Calculated properties

* Co2Pt [P-3m1]: LDA net magnetic moment μ 1.21 μB per atom
* Co7Ir [P4/mmm, tetragonal]: PBEsol cell length a 4.084 Å, length of lattice vector c 5.347 Å, calculated density 11.26 g/cc, mean distance to the closest neighbouring atom 2.418 Å
* Mn4Fe5Si3 [Imm2, orthorhombic]: HISS volume per atom 13.5 Å3/atom
* SrRu2O6 [P63/mcm, hexagonal]: N12 E_form -1.39 eV/atom
* Cs2LiCoF6 [P-3m1]: PBE0-1/3 net magnetic moment μ 0.40 μB per atom
* Ca3Mg [Cmcm, orthorhombic], +1.5% uniaxial strain parallel to [001]: PBEsol volume per atom 36.3 Å3/atom
* K2AgAuO2 [C2/m, monoclinic]: r2SCAN θD from the mean sound velocity 140.6 K
* CrCuPd6 [P4/mmm, tetragonal]: PBEsol (remark: not the ground state) polycrystalline transverse sound velocity 2.439 km s⁻¹, θD from the mean sound velocity 338.8 K